Formula, Case, Method, Remark, Result
(0001)-oriented α-Al2O3 with its surface hydroxylated to 15.3 bridging OH per nm², "Al atom (bonded to 2 C and Cl, and to O of the surface) of intact adsorbed AlMe2Cl, at a coverage of 0.73/nm²", HSE06 ΔSCF on r2SCAN+rVV10 geometries, "its lab check passed, but had no case like this; its calibration, in a metal, may not carry over", "core-level Al 2p3/2 binding energy (from the vacuum level of the adsorbate-free surface, calibrated to one measured line) 77.47 eV"
clean RuAl(110), "surface Al atom (bonded to 6 Ru and 2 Al, and to 2 F of the adsorbate; 0.2 Å above the adsorbate-free surface's top heavy atom) beside reacted SF6 (split into F3S (on Ru), 2 × F (on Al and Ru) and F (on Al)), at a coverage of 1.00/nm²", r2SCAN ΔSCF on r2SCAN+rVV10 geometries, "its lab check passed, but had no case like this; its calibration, in a metal, may not carry over; other products may be lower", "core-level Al 2p3/2 binding energy (from the Fermi level, calibrated to one measured line) 73.04 eV"
"Si(100)(2×1) with 0.5 ML OH and 0.5 ML H paired on each dimer, with OH confined to one side of the row", "Al atom (bonded to 2 C and Cl, and to O of the surface) of intact adsorbed AlMe2Cl, at a coverage of 0.85/nm²", PBEsol ΔSCF on r2SCAN+rVV10 geometries, "its lab check passed, but had no case like this; its calibration, in a metal, may not carry over", "core-level Al 2p3/2 binding energy (from the vacuum level of the adsorbate-free surface, calibrated to one measured line) 77.70 eV"
NH2/NH-terminated β-Si3N4(0001) with 6.0 NH2 nm⁻² and 6.0 NH nm⁻², "Al atom (in CH3AlCl; bonded to C and Cl, and to 3 N of the surface) of the adsorbed product of the step N-H* + AlMe2Cl → N-AlMeCl* + CH4, at a coverage of 0.67/nm²", PBEsol ΔSCF on r2SCAN+rVV10 geometries, "its lab check passed, but had no case like this; its calibration, in a metal, may not carry over; the product may have lower forms", "core-level Al 2p3/2 binding energy (from the vacuum level of the adsorbate-free surface, calibrated to one measured line) 77.39 eV"
clean AlN(10-10), "surface Al atom (bonded to 3 N, and to O of the adsorbate; level with the adsorbate-free surface's top heavy atom; Al-N 1.84 to 1.89 Å, Al-adsorbate O 1.83 Å) beside reacted acetic acid (split into C2H3O2 (on Al) and H (on N)), at a coverage of 1.08/nm²", PBEsol ΔSCF on r2SCAN+rVV10 geometries, "its lab check passed, but had no case like this; its calibration, in a metal, may not carry over; other products may be lower", "core-level Al 2p3/2 binding energy (from the vacuum level of the adsorbate-free surface, calibrated to one measured line) 78.50 eV"
bare NiAl(110), "surface Al atom (bonded to 6 Ni and 2 Al, and to O of the adsorbate; 0.2 Å above the adsorbate-free surface's top heavy atom) beside intact adsorbed AlMe2(OiPr), coverage 1.08 per nm²", r2SCAN ΔSCF on r2SCAN+rVV10 geometries, "its lab check passed, but had no case like this; its calibration, in a metal, may not carry over", "core-level Al 2p3/2 binding energy (from the Fermi level, calibrated to one measured line) 72.76 eV"
amorphous SiO2 surface at a coverage of 4.1 OH per nm², "Al atom (in CH3Al; bonded to C, and to 2 O of the surface) of the adsorbed product of the step O-H* + O-AlMe2* → (O)2AlMe* + CH4 (earlier: AlMe3 monomer binds at O-H and loses Me as CH4), at a coverage of 0.69/nm²", HSE06 ΔSCF on r2SCAN+rVV10 geometries, "its lab check passed, but had no case like this; one small patch, and a learned potential made the glass; the surface is metastable, as it has a lower form; its calibration, in a metal, may not carry over; the product may have lower forms", "core-level Al 2p3/2 binding energy (from the vacuum level of the adsorbate-free surface, calibrated to one measured line) 80.77 eV"
clean Al(111), "surface Al atom (bonded to 9 Al, and to Si of the adsorbate; 0.2 Å above the adsorbate-free surface's top heavy atom) beside intact adsorbed SiH2Cl2, at a coverage of 0.91/nm²", PBEsol ΔSCF on r2SCAN+rVV10 geometries, "its lab check passed, but had no case like this; partly dissociated, with a bond stretched by over 18%; at best metastable, as a reacted form is lower", "core-level Al 2p3/2 binding energy (from the Fermi level, calibrated to one measured line) 72.64 eV; core-level Al 2p3/2 binding-energy shift (relative to the substrate's own line) -0.01 eV"
"O-precovered Ru(0001) (0.25 ML, hcp sites, 2×2)", "Al atom (in CH3Al; bonded to C, and to O and 2 Ru of the surface) of reacted AlHMe2 (split into CH4Al (on O and Ru) and CH3 (on Ru)), at a coverage of 0.99/nm²", r2SCAN ΔSCF on r2SCAN+rVV10 geometries, "its lab check passed, but had no case like this; its calibration, in a metal, may not carry over; other products may be lower", "core-level Al 2p3/2 binding energy (from the Fermi level, calibrated to one measured line) 73.06 eV"
bare a-InGaZnO4, "Al atom (bonded to 3 C, and to O of the surface) of intact adsorbed AlMe3, at a coverage of 0.86/nm²", HSE06 ΔSCF on r2SCAN+rVV10 geometries, "its lab check passed, but had no case like this; one small patch, and a learned potential made the glass; its calibration, in a metal, may not carry over; at best metastable, as a reacted form is lower", "core-level Al 2p3/2 binding energy (from the vacuum level of the adsorbate-free surface, calibrated to one measured line) 78.75 eV"